Q: What does r2SCAN+rVV10 give for orthorhombic K2PtTe2 [Cmc2_1]?
A: The theoretical band-gap energy is 1.3 eV.

Task: estimate the DD-r2SCANH with spin-orbit coupling result for tetragonal MgGa2SnN4 [I-42m].
Answer: theoretical band-gap energy 2.8 eV